First-principles data

crystal & system & functional & result \\
\hline
H/Si(001)-(2×1) & reaction SiCl2(g) + H* → SiHCl2* (insertion in a surface bond) at a surface Ge atom next to Si, slab model with a 2.36 nm² lateral cell & r²SCAN+rVV10 & d(Si–Ge) at the TS (bond formed) 2.45 angstrom; d(Si–H) at the TS (bond formed) 1.64 angstrom; d(Ge–H) at the TS (bond cleaved) 1.98 angstrom; lower bound on the size of the imaginary frequency along the reaction coordinate at the TS 425 cm-1 \\
clean Ge(001)-2×1, strained by −1.5% in its plane & reaction SiHCl3(g) → SiHCl2* + Cl* (dissociative adsorption; the two halves go to the two atoms of one dimer) at whichever two nearby dimer atoms give the lowest path (bare Ge and bare Ge), 2.48 nm² cell & r²SCAN+rVV10 & d(Si–Ge) at the TS (bond formed) 2.71 angstrom; d(Cl–Ge) at the TS (bond formed) 2.57 angstrom; d(Si–Cl) at the TS (bond cleaved) 2.19 angstrom; lower bound on the size of the imaginary frequency along the reaction coordinate at the TS 40 cm-1 \\